First-principles data

compound, case, functional, remark, log10 of the uptake rate on H-covered Co over that on SiOCH (250 °C), log10 of the uptake rate on H-covered Co over that on SiOCH (350 °C)
"Co(0001), with a full layer of H in fcc hollows versus methylated amorphous SiO2 (a model of SiOCH), with 2.8 Si-CH3 and 1.4 OH per nm²", "initial uptake of bis(ethylcyclopentadienyl)ruthenium with no inhibitor, precursor supplied at 10 Pa", transition-state theory on r2SCAN+rVV10 (no better than guessing on published processes), "this method missed its lab check on sticking probabilities; first steps on ideal surfaces, not a film's selectivity; one patch of a glass that a learned potential made; the slab may have a lower form; this approach missed its lab check on selectivity; uptake on H-covered Co may be too high; uptake on SiOCH may be too high", 4.5, 3.0